{"formula": "MoTl2F5", "sg": "C2/c", "xc": "hybrid DFT (HSE06)", "calculated bandgap [eV]": 2.96}
{"formula": "Cu3CaSr2O6", "sg": "P4/mmm", "xc": "hybrid DFT (HSE06)", "calculated bandgap [eV]": 0.00}
{"formula": "V4O3F9", "sg": "P1", "xc": "hybrid DFT (HSE06)", "calculated bandgap [eV]": 2.83}
{"formula": "La7FeBr12", "sg": "R-3", "xc": "hybrid DFT (HSE06)", "calculated bandgap [eV]": 0.62}